First-principles data

formula  symmetry  system  theory  remark  result
BaKNbO$_6$Ti  #216  -  MACE-MPA-0 (machine-learned potential)  -  ΔH$_f$ -2.90 eV/atom
CaO$_6$PbSrTi  #82  biaxially strained by -1.5% in the (001) plane  PBEsol  doubtful  hole effective mass (harmonic mean over directions) 4.217 m_0
LaYAl2O6  P4/mmm  -1.5% biaxial strain in the (001) plane  PBE  -  unit-cell edge length a 5.256 angstrom; unit-cell parameter c 3.803 angstrom; density 5.971 g/cc; mean NN distance 2.021 angstrom; shortest O–X distance (X in the first shell) 1.859 angstrom; distance from O to its farthest first-shell neighbor 1.901 angstrom
Al$_3$La$_2$O$_9$Y  #123  biaxially strained by +1.5% in the (001) plane  PBE  -  mean atomic volume 11.0 Å3/atom
HfS$_2$Se$_6$Sn$_3$  #156  -  r2SCAN  doubtful: it includes the strain energy of another functional's geometry  ΔH$_f$ -0.74 eV/atom
LiLa4CoO8  Cmmm  -  PBE+U  -  largest atomic spin magnetic moment 1.830 μ_B
NbSe$_8$TaW$_2$  #25  -  GFN1-xTB (tight binding)  -  mean atomic volume 18.4 Å3/atom
NiW  #25  -  r2SCAN  -  computed band-gap energy 0.00 eV